Task: estimate the ωB97M-V//ωB97X-D3(BJ) result for the gas-phase proton-transfer reaction HfCl2F2 + HF → HfClF3 + HCl.
Answer: Eckart tunneling factor at the highest transition state (100 °C) 1, Eckart tunneling factor at the highest transition state (200 °C) 1, Eckart tunneling factor at the highest transition state (300 °C) 1 and Eckart tunneling factor at the highest transition state (400 °C) 1

Q: What does ωB97M-V//ωB97X-D3(BJ) give for the gas-phase abstraction Si(CH3)3(N(CH3)2) + CF3 → Si(CH3)3(N(CH2)(CH3)) + CHF3?
A: The Eckart tunneling factor at the highest transition state (100 °C) is 1.5, the Eckart tunneling factor at the highest transition state (200 °C) is 1.3, the Eckart tunneling factor at the highest transition state (300 °C) is 1.2 and the Eckart tunneling factor at the highest transition state (400 °C) is 1.2.